## YCo2Al9 (P6/mmm)
DFT (r2SCAN) results
absorption of a small sphere in water (400 to 700 nm): 11 μm²/μm³
absorption of a small sphere in water (700 to 1350 nm): 2.9 μm²/μm³

## monoclinic Ca₃Al₂Ge₄ (C2/m)
DFT (r2SCAN) results
absorption of a small sphere in water (400 to 700 nm): 9.1 μm²/μm³
absorption of a small sphere in water (700 to 1350 nm): 1.6 μm²/μm³